DFT results

* isolated Cu adatom on 1 ML pseudomorphic Rh/Cu(111): transition-state theory on PBEsol (remark: not checked against measurements; the added element's arrangement is assumed; only a scale, as the barrier is under 3 kT) single-path hopping rate in the most favorable direction at 25 °C 1.1e+11 s⁻¹, single-path hopping rate in the most favorable direction at 100 °C 1.9e+11 s⁻¹, single-path hopping rate in the most favorable direction at 250 °C 3.8e+11 s⁻¹, single-path hopping rate in the most favorable direction at 400 °C 5.5e+11 s⁻¹